DFT results

Q: What does HLE17 give for monoclinic Re2MoTe6 (rhenium molybdenum telluride) in C2/m (pressurized to 4 GPa)?
A: The mean density of states in a window of roughly ±0.2 eV centred on E_F is 0.596 states/eV per atom.

Q: What does DFT (r2SCAN) give for hexagonal Sc3As2Se in P63/mmc (uniaxial strain ε = +1.5% along [0001])?
A: The a is 3.854 Å, the unit-cell edge length c is 19.43 Å, the mass density is 4.832 g cm⁻³, the mean distance to the closest neighbouring atom is 2.712 Å, the minimum first-shell distance around Se is 2.848 Å and the maximum distance from Se to its first-shell neighbors is 2.848 Å.